Calculated properties

Within ωB97M-V//ωB97X-D3(BJ), the gas-phase protolysis Hf(CH3O)4 + HI → Hf(CH3O)3I + CH3OH (remark: this method missed its lab check on activation energies) is found to have an enthalpic barrier at 298 K from infinitely separated reactants along the singlet reaction path of -12.1 kJ/mol.